crystal  case  functional  remark  result
gas-phase reaction TeCl(OtBu) → TeCl + OtBu  -  ωB97M-V//PBE0-D3(BJ)  not checked against measurements; spin-orbit coupling is treated only roughly  reaction enthalpy for bond cleavage at 298 K 220.9 kJ mol⁻¹; free energy change ΔG for the reaction at 298 K, 1 bar 172 kJ mol⁻¹; free energy change ΔG for the reaction at 500 K, 1 bar 138 kJ mol⁻¹; free energy change ΔG for the reaction at 700 K, 1 bar 103 kJ mol⁻¹
gas-phase reaction BiH2Me → BiH2 + Me  -  CCSD(T)//PBE0-D3(BJ)  not checked against measurements  reaction enthalpy for bond cleavage at 298 K 203.8 kJ mol⁻¹
gas-phase reaction NbI5 → NbI4 + I  -  ωB97M-V//PBE0-D3(BJ)  not checked against measurements; unsure, as CCSD(T) disagrees  reaction enthalpy for bond cleavage at 298 K 93.6 kJ mol⁻¹; free energy change ΔG for the reaction at 298 K, 1 bar 52 kJ mol⁻¹; free energy change ΔG for the reaction at 500 K, 1 bar 22 kJ mol⁻¹; free energy change ΔG for the reaction at 700 K, 1 bar -7 kJ mol⁻¹
gas-phase reaction SiPh(NMe2)3 → Si(NMe2)3 + Ph  -  PBE0-D3(BJ)  not checked against measurements  reaction enthalpy for bond cleavage at 298 K 414.8 kJ mol⁻¹; reaction entropy at 298 K and 1 bar 210 J/(mol K)
the gas-phase reaction NbBr2 → NbBr + Br  -  CCSD(T)//PBE0-D3(BJ)  not checked against measurements  reaction enthalpy for bond cleavage at 298 K 436.6 kJ mol⁻¹
gas-phase reaction SiF3(StBu) → SiF3 + StBu  -  PBE0-D3(BJ)  not checked against measurements  reaction enthalpy for bond cleavage at 298 K 383.5 kJ mol⁻¹; reaction entropy at 298 K and 1 bar 178 J/(mol K)
gas-phase reaction HfCpEt3 → HfCpEt2 + Et  -  r2SCAN-D4//PBE0-D3(BJ)  not checked against measurements  reaction enthalpy for bond cleavage at 298 K 279.3 kJ mol⁻¹
gas-phase reaction GeCl(OH)3 → Ge(OH)3 + Cl  -  ωB97M(2)//PBE0-D3(BJ)  -  reaction enthalpy for bond cleavage at 298 K 404.6 kJ mol⁻¹
gas-phase reaction Pt(iPr-fmd)2 → Pt(iPr-fmd) + iPr-fmd  iPr-fmd: N,N'-diisopropylformamidinato  ωB97M-V//PBE0-D3(BJ)  not checked against measurements  reaction enthalpy for bond cleavage at 298 K 442.1 kJ mol⁻¹; free energy change ΔG for the reaction at 298 K, 1 bar 369 kJ mol⁻¹; free energy change ΔG for the reaction at 500 K, 1 bar 319 kJ mol⁻¹; free energy change ΔG for the reaction at 700 K, 1 bar 271 kJ mol⁻¹
the gas-phase reaction CoCl2(tmeda) → CoCl2 + tmeda  tmeda: tetramethylethylenediamine  CCSD(T)//PBE0-D3(BJ)  not checked against measurements  reaction enthalpy for bond cleavage at 298 K 244.2 kJ mol⁻¹
gas-phase reaction IrCp(C2H4)2 → Ir(C2H4)2 + Cp  -  PBE0-D3(BJ)  not checked against measurements  reaction enthalpy for bond cleavage at 298 K 353.3 kJ mol⁻¹; reaction entropy at 298 K and 1 bar 203 J/(mol K)
the gas-phase reaction Ge(CH2Ph)Cl3 → GeCl3 + CH2Ph  -  PBE0-D3(BJ)  -  reaction enthalpy for bond cleavage at 298 K 264.7 kJ mol⁻¹; reaction entropy at 298 K and 1 bar 186 J/(mol K)
gas-phase reaction SbH2(OH) → SbH2 + OH  -  CCSD(T)//PBE0-D3(BJ)  not checked against measurements  reaction enthalpy for bond cleavage at 298 K 315.5 kJ mol⁻¹
gas-phase reaction CoCp(chd) → CoCp + chd  chd: 1,3-cyclohexadiene  PBE0-D3(BJ)  not checked against measurements  reaction enthalpy for bond cleavage at 298 K 232.0 kJ mol⁻¹; reaction entropy at 298 K and 1 bar 191 J/(mol K)
the gas-phase reaction PH2(OEt) → PH2 + OEt  -  r2SCAN-D4//PBE0-D3(BJ)  not checked against measurements  reaction enthalpy for bond cleavage at 298 K 301.7 kJ mol⁻¹
the gas-phase reaction Cu(acac)(PEt3) → Cu(acac) + PEt3  acac: acetylacetonato  r2SCAN-D4//PBE0-D3(BJ)  this method missed its lab check  reaction enthalpy for bond cleavage at 298 K 210.4 kJ mol⁻¹